{"compound": "substitutional fluorine impurity (F_O) in amorphous InGaZnO₄", "system": "original local environment of the O site: 1 Ga at 1.85 Å, 1 Zn at 2.05 Å, 2 In at 2.16 and 2.55 Å", "method": "DFT-HSE06", "remark": "a learned potential made the glass; not checked against measurements; one site in one model", "charge-state transition level (+/-) under the CBM [eV]": -0.69}